DFT results

When CsSc13In12Hf5Se36 (space group P2/m) is calculated with r2SCAN+rVV10, the mean atomic volume is 27.6 Å3/atom. When TaNbBC (space group No. 63) is calculated with DFT (PBEsol), the mean atomic volume is 11.2 Å3/atom. When Cr$_{3}$B$_{4}$ (space group No. 71) is calculated with r2SCAN meta-GGA, the largest atomic magnetic moment is 1.48 μB, the net magnetization is 0.00 T, the magnitude of the spin polarization at the Fermi level is 0.00 % and the FM stabilisation energy against the most favourable competing order is -28 meV per magnetic atom. We ran r2SCAN meta-GGA on GaAl$_{12}$ (space group No. 166) and found that its magnetization M is 0.00 μB/atom. When the (211) antiperovskite Co$_{3}$InN surface is calculated with r2SCAN meta-GGA, the E$_{surf}$ is 1.66 J/m^2. We ran r2SCAN meta-GGA on Ni4In2RhRuO12 (space group P1) and found that its mean atomic volume is 10.1 Å3/atom. When GaV$_{3}$O$_{8}$ (space group No. 8) is calculated with r2SCAN+U+rVV10, the crystal density is 4.30 g/cc and the formation energy with respect to competing phases is 41 meV/atom. When ZrVZn$_{4}$ (space group No. 186) is calculated with r2SCAN meta-GGA, the formation energy from the elements is -0.27 eV atom⁻¹. When CsSc$_{2}$Zr$_{4}$N$_{7}$ (space group No. 187) is calculated with r2SCAN+rVV10, the formation energy from the elements is -1.81 eV atom⁻¹. When ReOs$_{3}$Ir$_{3}$ (space group No. 57) is calculated with r2SCAN meta-GGA, the mean atomic volume is 14.1 Å3/atom. We ran r2SCAN+rVV10 on GdHfW$_{3}$(N$_{2}$)(N$_{3}$)$_{23}$ (space group No. 1) and found that its bulk modulus K is 9 GPa. When the (0001) MoIr$_{5}$Pt$_{2}$ surface (space group No. 166) is calculated with r2SCAN meta-GGA, the work function is 5.57 eV.